Compound & System & Functional & Remark & 0 K thermochemical threshold energy [eV] \\
\hline
the gas-phase dissociative electron attachment e⁻ + GeF2Cl2 → GeF2Cl + Cl⁻ & - & PBE0-D3(BJ)//ωB97X-D3(BJ) & not checked against measurements & 0.34 \\
gas-phase EI fragmentation WCl$_{2}$(NH$_{2}$) + e⁻ → [WCl(NH$_{2}$)]⁺ + Cl + 2e⁻ & - & r2SCAN-D4//ωB97X-D3(BJ) & not checked against measurements & 11.88 \\
the gas-phase dissociative ionization e⁻ + RhCp(PH3) → Rh(PH3)⁺ + Cp + 2 e⁻ & - & r2SCAN-D4//ωB97X-D3(BJ) & not checked against measurements; a ground state's spin is unsure & 9.92 \\
gas-phase dissociative ionization e⁻ + Hf(NMe2)3(NEtMe) → Hf(NMe2)2(NEtMe) + NMe2⁺ + 2 e⁻ & - & B2GP-PLYP-D3(BJ)//ωB97X-D3(BJ) & not checked against measurements; a ground state's spin is unsure; the ion is taken intact, though it has a lower isomer & 13.03 \\
gas-phase dissociative ionization e⁻ + SnCl2(NMe2) → SnCl2⁺ + NMe2 + 2 e⁻ & - & ωB97M-V//ωB97X-D3(BJ) & not checked against measurements & 10.97 \\
SiBr$_{2}$ + Br⁻ channel of DEA to gaseous SiBr$_{3}$ & - & ωB97M-V//ωB97X-D3(BJ) & not checked against measurements & -1.24 \\
gas-phase EI fragmentation GeH$_{2}$(C$_{2}$H$_{4}$) + e⁻ → [GeH(C$_{2}$H$_{4}$)]⁺ + H + 2e⁻ & - & PBE0-D3(BJ)//ωB97X-D3(BJ) & not checked against measurements & 9.72 \\
gas-phase EI fragmentation WCl$_{2}$Br$_{2}$ + e⁻ → [WClBr$_{2}$]⁺ + Cl + 2e⁻ & - & PBE0-D3(BJ)//ωB97X-D3(BJ) & not checked against measurements; a ground state's spin is unsure & 11.92 \\
SiH$_{3}$⁺ + Sb(SiH$_{3}$) + 2e⁻ fragmentation channel of gas-phase Sb(SiH$_{3}$)$_{2}$ under electron impact & - & B2GP-PLYP-D3(BJ)//ωB97X-D3(BJ) & not checked against measurements & 10.38 \\
the gas-phase dissociative ionization e⁻ + Mn(OH)(CO)3 → Mn(OH)(CO)2⁺ + CO + 2 e⁻ & - & B2GP-PLYP-D3(BJ)//ωB97X-D3(BJ) & not checked against measurements & 8.59 \\
the gas-phase dissociative ionization e⁻ + COBr → CO⁺ + Br + 2 e⁻ & - & PBE0-D3(BJ)//ωB97X-D3(BJ) & not checked against measurements & 14.19 \\
gas-phase dissociative ionization e⁻ + Mo(CO)5(CNMe) → Mo(CO)4(CNMe) + CO⁺ + 2 e⁻ & CNMe: methyl isocyanide & ωB97M-V//ωB97X-D3(BJ) & not checked against measurements & 15.78 \\
reaction W(CO)(PH$_{3}$)(g) + e⁻ → W(PH$_{3}$)⁺(g) + CO(g) + 2e⁻ & - & ωB97M-V//ωB97X-D3(BJ) & not checked against measurements & 7.58 \\
gas-phase EI fragmentation PI$_{2}$ + e⁻ → [PI]⁺ + I + 2e⁻ & - & ωB97M-V//ωB97X-D3(BJ) & not checked against measurements & 10.54 \\
gas-phase dissociative ionization e⁻ + AsH2(SiMe3) → AsH(SiMe3) + H⁺ + 2 e⁻ & - & r2SCAN-D4//ωB97X-D3(BJ) & not checked against measurements & 16.66 \\
Sn(OH)$_{2}$⁻ formation by electron attachment to gas-phase SnCl(OH)$_{2}$ with loss of a neutral chlorine atom & - & ωB97M-V//ωB97X-D3(BJ) & not checked against measurements & 1.30 \\
gas-phase ion-pair formation e⁻ + Ru(MeCp)H → Ru(MeCp)⁺ + H⁻ + e⁻ & - & B2GP-PLYP-D3(BJ)//ωB97X-D3(BJ) & not checked against measurements & 8.12 \\
gas-phase DEA channel Co(CO)$_{2}$ + e⁻ → Co(CO)⁻ + CO & - & PBE0-D3(BJ)//ωB97X-D3(BJ) & not checked against measurements; the double hybrid and the other functionals disagree & 1.01 \\
gas-phase DEA channel GeCl$_{2}$(NH$_{2}$)$_{2}$ + e⁻ → GeCl$_{2}$(NH$_{2}$)⁻ + NH$_{2}$ & - & CCSD(T)//ωB97X-D3(BJ) & not checked against measurements & 0.60 \\
gas-phase ion-pair formation e⁻ + Mo(NCMe)2 → Mo(NCMe)⁻ + MeCN⁺ + e⁻ & NCMe: acetonitrile & CCSD(T)//ωB97X-D3(BJ) & not checked against measurements; a ground state's spin is unsure & 11.87 \\
gas-phase EI fragmentation IrO$_{2}$Cl$_{2}$ + e⁻ → [IrOCl$_{2}$]⁺ + O + 2e⁻ & - & CCSD(T)//ωB97X-D3(BJ) & not checked against measurements; some of this molecule's thresholds have a large triples correction & 12.77 \\
reaction RuO$_{2}$(OH)(g) + e⁻ → RuO$_{2}$⁺(g) + OH(g) + 2e⁻ & - & B2GP-PLYP-D3(BJ)//ωB97X-D3(BJ) & not checked against measurements & 13.42 \\
reaction Fe(CO)$_{3}$(g) + e⁻ → Fe(CO)$_{2}$⁺(g) + CO(g) + 2e⁻ & - & CCSD(T)//ωB97X-D3(BJ) & not checked against measurements; a large triples correction; spin-contaminated & 8.01 \\
electron-impact fragmentation of POF$_{2}$ gas into the cation PF$_{2}$⁺ and the atomic anion O⁻ & - & B2GP-PLYP-D3(BJ)//ωB97X-D3(BJ) & not checked against measurements & 12.56 \\
gas-phase electron-impact dissociative ionization BiO + e⁻ → O⁺ + Bi + 2e⁻ & - & ωB97M-V//ωB97X-D3(BJ) & not checked against measurements & 17.31 \\
gas-phase dissociative ionization e⁻ + InHMeCl → InHCl + CH3⁺ + 2 e⁻ & - & PBE0-D3(BJ)//ωB97X-D3(BJ) & not checked against measurements & 12.59 \\
gas-phase electron-impact dissociative ionization SbCl$_{3}$(OH$_{2}$) + e⁻ → Cl⁺ + SbCl$_{2}$(OH$_{2}$) + 2e⁻ & - & CCSD(T)//ωB97X-D3(BJ) & not checked against measurements & 16.31 \\
gas-phase dissociative ionization e⁻ + SiMe3 → SiMe2 + CH3⁺ + 2 e⁻ & - & CCSD(T)//ωB97X-D3(BJ) & not checked against measurements & 12.46 \\
reaction Se(CF$_{3}$)$_{2}$(g) + e⁻ → Se(CF$_{3}$)⁺(g) + CF$_{3}$(g) + 2e⁻ & - & r2SCAN-D4//ωB97X-D3(BJ) & not checked against measurements & 12.45 \\
TeBr + O⁻ channel of DEA to gaseous TeOBr & - & ωB97M-V//ωB97X-D3(BJ) & not checked against measurements & 1.91 \\
the gas-phase dissociative ionization e⁻ + MoOFCl → MoOF⁺ + Cl + 2 e⁻ & - & PBE0-D3(BJ)//ωB97X-D3(BJ) & not checked against measurements & 12.85 \\
gas-phase dissociative electron attachment e⁻ + GeF4(py) → GeF3(py)⁻ (as loosely held pieces) + F & py: pyridine & PBE0-D3(BJ)//ωB97X-D3(BJ) & not checked against measurements & 1.76 \\